{"compound": "stepped 4H-SiC(0001) surface with bilayer steps, H-terminated except at the reaction site", "system": "reaction CH3* → CH2* + H* (decomposition of an adsorbed fragment; the group's H moves to a surface C atom that is two bonds from its site) at two neighbouring atoms of a step's edge (C-CH3 and bare C), 2.62 nm² supercell", "method": "RPBE//r2SCAN+rVV10", "remark": "r2SCAN+rVV10 missed its lab check on barriers", "activation barrier [eV]": 1.26, "reverse reaction barrier [eV]": 1.47}
{"compound": "atomic N adsorbed on Ir(111), with a quarter layer of O in fcc hollows (2×2)", "system": "surface coverage 0.98 /nm²", "method": "rev-vdW-DF2", "shortest interfacial N-Ir bond, adsorbate N to substrate Ir [Å]": 1.93}
{"compound": "ferroelectric lithium metatantalate", "space_group": "#161", "system": "magnesium-on-tantalum substitution (MgTa)", "method": "r2SCAN with HSE06 band edges", "remark": "the host's gap is unsure; the carriers probably lie mostly on the host's atoms", "ε(1+/0) − Ev [eV]": 1.20, "Ec − ε(1+/0) [eV]": 4.23}
{"compound": "Co(tmeda)Cl2 adsorbed on Co/Si-terminated CoSi(100) precovered with 16.6 Si per nm²", "system": "1.56 nm² cell, tmeda: tetramethylethylenediamine", "method": "rev-vdW-DF2", "remark": "the surface itself rearranges; the layer rearranges into a lower form than its reference; an adsorbed state may be short-lived", "net atoms-in-molecules (AIM) charge of the adsorbate [e]": -0.59, "Δφ on adsorption [eV]": -0.94, "highest unscaled harmonic adsorbate frequency ω_max [cm^-1]": 3072}
{"compound": "β-trisilicon tetranitride", "system": "carbon–titanium defect pair (CSi–TiSi), charge 0, Cs symmetry, local vibrational mode: the highest of 2, in a phonon gap", "method": "HSE06 at r2SCAN's lattice", "remark": "its lab check passed, but had no case like this; may lie within the host's longitudinal optical band", "harm. freq. [cm^-1]": 770}
{"compound": "Ru", "space_group": "P63/mmc", "system": "Cd on Ru's site at the I1 stacking fault on (0001)", "method": "DFT (r2SCAN)", "Bader charge of Cd at the site nearest the fault plane [e]": 0.25, "nearest-neighbour distance of Cd at the site closest to the fault plane [Å]": 2.735, "Bader charge of Cd far from the fault [e]": 0.26, "nearest-neighbor distance of Cd far from the fault [Å]": 2.713, "relaxation volume Ω_rel in the bulk-like region distant from the fault [Å^3]": 4.9}
{"compound": "Co–Ni pair (neutral atoms, isolated)", "system": "most stable electronic state found, E = 0 for the dissociated atoms", "method": "scalar-relativistic Hartree-Fock", "remark": "not checked against measurements", "interaction potential at an internuclear distance of 2 Å [eV]": 2.776}
{"compound": "Re", "space_group": "P63/mmc", "system": "interstitial C at the I2 stacking fault on (0001)", "method": "RPBE on r2SCAN geometries", "remark": "not checked against measurements", "ΔE_seg, most favourable site in the fault, negative values favouring segregation [eV]": 0.010}
{"compound": "CH3C(CH3)O(a) → CH3C(CH2)O(a) + H(a) on the Cu(111) facet", "method": "harmonic transition-state theory on r2SCAN+rVV10//rev-vdW-DF2", "remark": "the same calculation in rev-vdW-DF2 missed its lab check on barriers", "log₁₀ of the forward rate constant kf (s⁻¹) at 200 °C": 4.6, "log₁₀ of the forward rate constant kf (s⁻¹) at 300 °C": 5.9, "log₁₀ of the forward rate constant kf (s⁻¹) at 400 °C": 6.9, "lg(k_rev/s⁻¹) at 300 °C, site-normalised, unit coverages": 6.1, "log10 of the reactive sticking probability at 300 °C": -5.1}
{"compound": "interstitial O in a stack of amorphous SiO2 between Pt(111) electrodes", "system": "2.0 Å from the electrode's outer plane at interface 1, 9.9×10¹³ per cm²", "method": "LAK", "remark": "one site in one model; run without spin", "Bader charge transfer from defect to electrode, in electrons gained by the electrode": -0.96, "charge state of the O atom by Bader charge partitioning [e]": -1.31}
{"compound": "CH3CH* → CH3C* + H* on Al/Ir-terminated IrAl(110)", "method": "r2SCAN+rVV10//rev-vdW-DF2", "remark": "the same calculation in rev-vdW-DF2 missed its lab check", "activation barrier relative to the adsorbed reactant [eV]": 0.59}
{"compound": "gas-phase dissociative ionization e⁻ + i-C3F7 → C3F6 + F⁺ + 2 e⁻", "system": "parent molecule: heptafluoroisopropyl radical", "method": "B2GP-PLYP-D3(BJ)//ωB97X-D3(BJ)", "remark": "not checked against measurements", "minimum energy thermochemically required for the reaction at 0 K [eV]": 20.15}
{"compound": "wurtzite AlN with 16.7% Y on the cation sublattice", "system": "(0001) film, biaxial strain ε = +3%, one quasi-random cation arrangement in an Al40Y8N48 cell", "method": "r2SCAN+rVV10", "remark": "not checked against measurements", "cell parameter a [Å]": 3.321, "c-axis length [Å]": 4.948}
{"compound": "amorphous phase of In-Ga-Zn-O with 3:1:2 cation stoichiometry", "system": "O atom (of a hydroxyl; neighbours In at 2.11 Å (which has 5 O), In at 2.14 Å (6 O); H at 0.988 Å; 0.99 Å from the defect) at interstitial H (charge +1; as a hydroxyl; nearest metals In at 2.4 Å, In at 2.6 Å, In at 2.8 Å, In at 2.9 Å and In at 3.4 Å)", "method": "HSE06 on r2SCAN geometries", "remark": "such values missed their lab check; a learned potential made the glass; the sign means little, as η is near 1", "electric quadrupole coupling constant C_Q of the O-17 nucleus [MHz]": -4.35, "η (EFG)": 0.91}
{"compound": "Fe substituting for Ti with an associated O vacancy at the (100) 180° domain wall in the tetragonal phase of PbTiO3", "system": "a and b held at SrTiO3 values, defect charge +1, coordinates (0.5, 0.5, 0.5) and (0.5, 0, 0.5) referred to the paraelectric parent cell, one complex in 65 Å² of wall, propagation under a planar-wall constraint", "method": "HSE06 on r2SCAN+rVV10 geometries", "remark": "not checked against measurements; may not be converged with the cell's length", "domain-wall motion barrier without the defect, for the same wall area [eV]": 0.402}
{"compound": "2-atom Mo cluster on the bare α-MoO3(010) surface", "system": "energetically preferred flat adsorption geometry", "method": "r2SCAN+rVV10", "minimum Mo-Mo interatomic distance in the cluster [Å]": 2.29, "nearest-neighbour distance to surface O [Å]": 1.96, "net Bader charge of the cluster [e]": 2.51, "cluster-projected net spin moment, Hirshfeld scheme [Bohr magnetons]": 0.0, "metal–support adhesion energy of the whole cluster, with the free cluster held in its adsorbed shape (positive if bound) [eV]": 8.21}
{"compound": "isolated Cl adatom on an unsupported 1T-HfS2 monolayer", "method": "hybrid DFT (HSE06)", "lowest-energy charge state for a mid-gap Fermi level [e]": -1, "highest stable charge state [e]": 1, "most negative thermodynamically stable charge [e]": -1}
{"compound": "amorphous In-Ga-Zn oxide (In:Ga:Zn = 1:1:4)", "system": "In atom (bonded to 5 O; 3.75 Å from the defect) at an O vacancy holding one H (charge -1; as H on metal; the missing O was bonded to 4 Zn; nearest metals Zn at 1.5 Å, Zn at 1.7 Å, In at 2.1 Å, Zn at 2.7 Å and Zn at 3.3 Å)", "method": "DFT (r2SCAN)", "remark": "such values missed their lab check, which had only other elements; a learned potential made the glass; it may ionize in a larger cell; metals trap two of the electrons, and in HSE06 such forms are almost never as stable as charge +1", "quadrupole coupling constant C_Q of ¹¹⁵In [MHz]": 200, "η (EFG)": 0.27}
{"compound": "gaseous TiHCl3", "system": "name: trichlorohydridotitanium", "method": "CCSD(T)//ωB97X-D3(BJ)", "remark": "not checked against measurements", "first vertical ionization energy [eV]": 11.98, "adiabatic ionisation energy to the rearranged cation [eV]": 9.28, "vertical EA [eV]": 1.91, "EA_ad [eV]": 2.40, "vertical photodetachment energy of the anion [eV]": 2.84}
{"compound": "inward diffusion of H at the Si-terminated CoSi2(111) surface", "system": "the most weakly bound atom of an adsorbed layer of 10.1 H atoms/nm² (5 per cell), with the others left on the surface, from its most stable site up to 2.58 Å deep to that 2.58 to 5.16 Å deep", "method": "RPBE on rescaled rev-vdW-DF2 geometries", "remark": "not checked against measurements; the thin clean slab is slightly more stable with its upper planes slid", "overall barrier height excluding zero-point energy [eV]": 0.21}
{"compound": "diamond cubic elemental silicon", "system": "arsenic interstitial (As_i), defects of charge +1 at 1 × 10²⁰ cm⁻³, no scattering by free electrons or holes", "method": "HSE06 (partly with r2SCAN force constants) + T-matrix and Boltzmann transport", "remark": "the same calculation in r2SCAN missed its lab check on dopants that give free carriers; from a small supercell, whose images affect the defect strongly", "lattice thermal conductivity κL at 200 K [W/m-K]": 89.1, "lattice thermal conductivity κL at 400 K [W/m-K]": 51.1, "lattice thermal conductivity κL at 600 K [W/m-K]": 37.3}
{"compound": "amorphous phase of In-Ga-Zn-O with 1:3:2 cation stoichiometry", "system": "Zn atom (bonded to 4 O; 3.83 Å from the defect) at an O vacancy (charge 0; the missing O was bonded to 1 In, 1 Ga and 2 Zn; nearest metals Ga at 1.4 Å, Zn at 1.4 Å, In at 2.5 Å, Zn at 2.7 Å and Zn at 3.4 Å)", "method": "LAK on r2SCAN geometries", "remark": "such values missed their lab check; a learned potential made the glass", "⁶⁷Zn quadrupole coupling constant (C_Q) [MHz]": 9.4}
{"compound": "gas-phase dipolar dissociation e⁻ + Mo(CO)5(PH3) → Mo(CO)4(PH3)⁻ + CO⁺ + e⁻", "method": "PBE0-D3(BJ)//ωB97X-D3(BJ)", "remark": "not checked against measurements", "minimum energy thermochemically required for the reaction at 0 K [eV]": 14.15}
{"compound": "Co native oxide surface model: wurtzite CoO(0001), 5.7 OH/nm², all bridging", "system": "reaction Ru(EtCp)2 → C14H17Ru* + H* (by C-H scission; Ru(EtCp)2 = bis(ethylcyclopentadienyl)ruthenium) at a full inhibitor layer of acetic acid (bound by AcOH + OH* → C2H3O2* + H2O; 5.7 per nm²), surface cell area 1.40 nm²", "method": "optB88-vdW//r2SCAN+rVV10", "remark": "not checked against measurements; this method nearly closes the oxide's gap", "reaction energy with the products still adsorbed, referenced to the separated reactants [eV]": 1.58}